First-principles data

| crystal | space group | case | method | remark | result | observed |
|---|---|---|---|---|---|---|
| AlGa3In2P6 | P1 | neutral indium vacancy (V_In) (site 2 of 2), 24-atom simulation cell | PBE | - | mean outward shift of the defect site's first shell of neighbours -0.082 Å; largest shift of a host atom 0.157 Å | - |
| Ga2InN3 | Cmc21 | (100) face, 14.9 Å thick | WC | - | electron affinity 4.78 eV | - |
| ordered Hf0.5Ti0.5SSe | P2/m | 2D sheet, 2-layer stack | r²SCAN+D3(BJ) | - | ionization energy 5.86 eV | - |
| ordered CuIn0.5Al0.5O2 | C2/m | (010) face, 6.1 Å thick | PBEsol | - | ionization energy 4.74 eV | - |
| AlP | - | 2D sheet | PBE | - | ionization energy 5.35 eV | - |
| FH4N | P63mc | - | LDA | - | lattice constant a 4.341 Å; lattice constant c 7.038 Å | a = 4.439, c = 7.165 Å (wurtzite, 298 K) |
| ordered MoAs0.5P0.5 | Pmn21 | - | WC | - | density of states within about 0.2 eV of the Fermi level 0.535 states/eV per atom | - |
| CdHg2Zn2Te5 | Imm2 | - | PW91 | doubtful: it includes the strain energy of another functional's geometry | energy of mixing from Cd3Zn2Te5 and Hg3Zn2Te5 in the Imm2 structure 0.829 meV/atom | - |
| MoS4Zr | P-6m2 | sulfur-site bromine (Br_S) (next to 3 Zr), on 1 of 16 sublattice sites | PBE | doubtful: it includes the strain energy of another functional's geometry | substitution energy -0.37 eV | - |
| Hf2ZrSe3Te3 | Cm | sheet, 1 layer | LDA | - | work function 5.15 eV | - |
| LaCl3 | P-3 | S substituting for Cl, 1 in 18 | PBE | - | substitution energy 2.79 eV | - |
| WTe2 | - | Br substituting for Te (site 1 of 2) in a sheet, 4.17% Br | PBEsol | - | height between the outermost atoms 4.184 Å; mean distance from the doped site to its 3 nearest neighbours 2.740 Å; change in area per atom -0.209 % | - |
| Al3GaSb3Bi | Pmm2 | neutral Sb-on-Ga antisite, 32-atom cell, from the pure elements | PET-OMat-S+D3(BJ) (machine-learned potential) | - | defect formation energy 1.57 eV | - |
| BaGe3 | P63/mmc | (10-11) face, 3.8 Å thick | SevenNet-l3i5 (machine-learned potential) | - | surface energy 0.19 J/m2 | - |
| TeZn | F-43m | (110) face, 12.9 Å thick | RPBE | doubtful: it includes the strain energy of another functional's geometry | surface energy 0.19 J/m2 | surface energy = 0.56 J/m² ((110) face, fracture energy, fracture experiments) |
| m-O2Zr | - | (001) face, 10.4 Å thick | LDA | doubtful: it includes the strain energy of another functional's geometry | surface energy 1.99 J/m2 | O2Zr (monoclinic, P21/c): mean surface energy = 3.4 J/m² (surface enthalpy, anhydrous surface, averaged over facets, calorimetry on nanoparticles) |
| Al3Ta | - | thin film exposing the (100) face, t ≈ 8 Å, outermost Al atoms replaced with In | PBEsol | - | work function 4.17 eV | - |
| Ga5InTe6 | Cm | - | LDA | - | calculated smallest direct gap 0.591 eV | - |
| AlGaN6Sc4 | C2/m | (010) face, 13.8 Å thick | vdW-DF-cx | - | electron affinity 2.41 eV | - |
| ScInN2 | R-3m | - | PBE | - | bulk modulus 179 GPa | - |
| CsCl-type RuTi | - | (110) face, 10.9 Å thick | PBE | - | work function 4.47 eV | - |
| half-Heusler MgCuBi | F-43m | (110) surface, 4.5 Å film | PBEsol | - | mean distance to the nearest neighbour 2.600 Å; distance between the film's outermost nuclei 2.460 Å; shortest distance between two atoms 2.542 Å | - |
| In2AsBi | - | Se substituting for As in a sheet, 11.1% Se | r2SCAN | - | density of states within about 0.4 eV of the Fermi level 0.230 states/eV per atom | - |
| ordered ZnS0.2Se0.6Te0.2 | Imm2 | - | Stillinger-Weber (force field) | - | shear modulus (Hill average) 31.52 GPa; Young's modulus (Hill average) 83.23 GPa | - |